{"compound": "initially bare Al(110), after adsorbing 13.3 Br per nm²", "system": "0.90 nm² cell", "method": "r²SCAN+rVV10", "remark": "a rebuilt layer, which a real surface needn't reach; from a provisional projection", "mean Br-Al ICOHP for added Br bonded to 1 Al [eV]": -6.65, "mean BO(Br–Al) by ICOBI, added Br bonded to 1 Al": 0.95}